formula, space group, theory, result
VF5, Pnma, r2SCAN+rVV10, electron occupation of the 3d subshell per vanadium atom 2.6; occupied V 3d band centre relative to the VBM -3.43 eV; electron occupation of the 2p subshell per fluorine atom 5.4; occupied F 2p band centre relative to the VBM -1.86 eV
Cs2Tl12O7, P-3, r2SCAN+rVV10, ΔE_hull 0.0 meV atom⁻¹; cohesive energy 3.18 eV per atom; D_calc 9.08 g/cm^3; formation enthalpy with spin-orbit coupling -0.747 eV per atom